Computed values

aqueous reaction between H3PO4 and Si(OH)3-CH2SiH3 (a cluster analogue of SiC or SiCO) that breaks the Si–C linkage, 1 M etchant, +3 explicit H2O, dissociative route; ωB97M-V/SMD//B3LYP-D4 (remark: this method missed its lab check; the change with temperature is unreliable); Gibbs energy of activation at 80 °C taken as the largest increase from the reactants or any preceding minimum 158.9 kJ/mol; decadic logarithm of the Eyring–Polanyi rate per bond in s⁻¹ at 80 °C with etchant at 1 mol dm⁻³ -10.6; Gibbs energy of activation at 160 °C taken as the largest increase from the reactants or any preceding minimum 175.4 kJ/mol; decadic logarithm of the Eyring–Polanyi rate per bond in s⁻¹ at 160 °C with etchant at 1 mol dm⁻³ -8.2
wurtzite AlN doped with B (8.33% of all cation sites), with the dopants filling adjacent c-planes in sequence, no applied stress, Al44B4N48 supercell, polarization reversed uniformly by way of the layered hexagonal phase; r2SCAN+rVV10; spontaneous polarization Ps (half the switched charge along c) 139.6 μC/cm2; anion switching displacement relative to the cations (mean) 1.174 Å; effective charge per anion over the polarization reversal path -2.97 e
RuO2* → RuO* + O* on Ru(0001); optB88-vdW//rev-vdW-DF2 (remark: the same calculation in rev-vdW-DF2 missed its lab check); reaction barrier measured from the adsorbed reactant 0.20 eV; Ea,app (from the gas-phase reactant) -4.76 eV
gas-phase ion-pair formation e⁻ + O2 → O⁺ + O⁻ + e⁻, parent molecule: oxygen; PBE0-D3(BJ)//ωB97X-D3(BJ) (remark: not checked against measurements); thermochemical threshold Eth(0 K) 17.74 eV
Al3Sc, open ledge with line direction [11-2] on the (111)-oriented surface, L12 structure, unreconstructed, one layer high, from the vicinal (243) surface with terraces 8.6 Å wide, lowest-energy edge termination in PBEsol at midway chemical potentials, whose least coordinated atom is Sc with 6 neighbours, with 0.33 more Sc atoms per period than the crystal and its terraces would have; LDA on rescaled PBEsol geometries (remark: the same calculation in r2SCAN+rVV10 missed its lab check); ledge energy per edge period with μ at the mean of its pure-element bounds 1272 meV; step energy per unit length at chemical potentials midway between the pure-element limits 128.6 meV/Å; step formation energy per period in the Al-rich limit (μ_Al of pure Al) 1604 meV; step formation energy per period in the Sc-rich limit (μ_Sc of pure Sc) 940 meV
H-free a-SiO_xC_y with 9 at.% C (cell composition Si42C10O64), reaction Si-C + HF → Si-F + H-C of one molecule with one Si-C bond, at one 1.98 Å bond picked for a low product, with the attacked Si bonded to 3 O and 1 C, and the leaving C to 4 Si at angles of 108°, 108° and 120° to the bond, at the transition state; r2SCAN+rVV10 (remark: the glass is a bond-switching model); Bader charge on Si at the site of attack 3.05 e; Bader charge on the leaving C atom -2.64 e; Bader charge on the F atom of the molecule -0.78 e; AIM charge on the hydrogen atom being transferred 0.63 e
As-doped 3C-SiC (F-43m, 4.5×10²⁰ cm⁻³, 0.926% of C sites substituted), periodically repeated neutral dopants, lattice constants fixed at the undoped r2SCAN values, no SOC; LAK on r2SCAN geometries (remark: the same calculation in HSE06 missed its lab check); theoretical Eg(charged) − Eg(neutral) for the undoped host with as many extra electrons in jellium -0.015 eV; conductivity effective mass of the undoped host with an equal electron concentration in jellium 0.336 m_e; unscreened plasma energy Ep of the undoped host with an equal conduction-electron density on a uniform positive background 1.36 eV
alpha-AlF3(11-20), reaction Al* + F* + CH4(g) → Al(CH3)* + HF(g) at a top Al atom (originally bonded to 5 F), lateral cell area of 1.39 nm²; r2SCAN+rVV10 (remark: not checked against measurements); reaction energy of ligand uptake 1.88 eV